Calculated properties

We ran a mean-field microkinetic model on rev-vdW-DF2 (worse than guessing on published processes) on thermal ALD of Cu on Cu(111) from Cu(P(CH3)3)(acac), then Zn(C2H5)2 (doses: 10 Pa for 2 s then 100 Pa for 10 s, with 5 s purges, acac: acetylacetonate) (remark: this model missed its lab check; the model has no sink for the precursor's carbon, so any that stays limits growth; unlimited, CVD-like growth from an endless supply of gas, with solid ZnO favoured; the outcome rests on a by-product's vapour pressure, which is very unsure) and found that its net Cu atom uptake per ALD cycle at 100 °C is 30000 atoms/nm².